We ran optB88-vdW//rev-vdW-DF2 on the MoSi2(110) surface step SiHF2(a) → SiF2(a) + H(a) (tetragonal phase, Mo/Si-terminated) (remark: the same calculation in rev-vdW-DF2 missed its lab check; the saddle has no imaginary mode on a rigid slab; the saddle is mainly another motion than the bond's breaking) and found that its activation energy from the adsorbed reactant is 0.28 eV.

When silicon diffusion along the Σ=5 (001) twist boundary of face-centred cubic Al is calculated with r2SCAN (remark: this method missed its lab check), the Q ∥ [310] (incl. any defect formation) is 0.90 eV, the Q ∥ [-130] (incl. any defect formation) is 0.84 eV, the minimum activation energy over directions, referenced to bulk diffusion is -0.51 eV and the E_a,gb(min) − E_a,bulk + ΔE_seg is -0.78 eV.